Computed values

Crystal  Case  Method  Remark  Se–Sc nearest-neighbour bond length for charge 0 [Å]  off-center distance of the Se dopant, charge state 0 [Å]  Se–Sc nearest-neighbour bond length for charge -2 [Å]  off-center distance of the Se dopant, charge state -2 [Å]
bixbyite scandium oxide  Se at the O position (SeO)  HSE06 hybrid DFT  this charge state isn't settled  2.38  0.40  2.39  0.38